We ran Boltzmann equation in PET-OMat, on a structure that the potential relaxed and DFT didn't on KVO2 (space group C2/m) (temperature: 300) and found that its mean LTC at room temperature (phonon Boltzmann equation, machine-learned force field) is 6.91 W/mK, its lattice thermal conductivity along the most conductive direction at room temperature from the Boltzmann transport equation with a machine-learned potential is 7.91 W/mK, its MLIP-BTE phonon thermal conductivity at room temperature, minimised over all directions is 5.26 W/mK, its lattice thermal conductivity anisotropy ratio κ_max/κ_min at room temperature (BTE, machine-learned potential) is 1.50, its directionally averaged lattice thermal conductivity κL of the isotopically pure crystal at room temperature from the phonon BTE with an ML potential is 6.95 W/mK and its average phonon linewidth as a percentage of frequency at room temperature from a BTE calculation with a machine learning potential (MLP) is 3.14 %.
We ran DFT (r2SCAN) on Be2Si5N8 (space group Pmn21, no. 31) (temperature: 300) and found that its r2SCAN Boltzmann-transport lattice thermal conductivity κl along the best-conducting direction at room temperature is 154.00 W/mK, its r2SCAN-BTE orientationally averaged lattice thermal conductivity at room temperature in the isotopically pure limit is 129.41 W/mK, its four-phonon contribution to the total scattering rate of heat-carrying phonons at room temperature (BTE, r2SCAN) is 1.3 %, its κ-weighted median phonon MFP (r2SCAN, BTE, 300 K) is 255.4 nm, its lattice contribution to the thermal conductivity along a at room temperature (Boltzmann transport, r2SCAN functional) is 131.48 W/mK and its r2SCAN lattice thermal conductivity κL in the b direction at room temperature from the phonon Boltzmann equation is 88.83 W/mK.
We ran hybrid DFT (HSE06) on BeSiO3 (space group Aem2, no. 39) and found that its calculated minimum direct energy gap is 7.77 eV.
When CaGeSe2 (space group Pm, no. 6) is calculated with r2SCAN+rVV10, the cell volume per atom is 25.1 Å³/atom.